First-principles data

gaseous Ta(OH)4, name: tetrahydroxotantalum by ωB97X-D3(BJ) => charge on the Ta atom from Hirshfeld population analysis (HPA) 0.72 e, Hirshfeld charge on each OH ligand -0.18 e, net Hirshfeld spin population at the Ta site 0.84, spin population of each hydroxido ligand (Hirshfeld) 0.04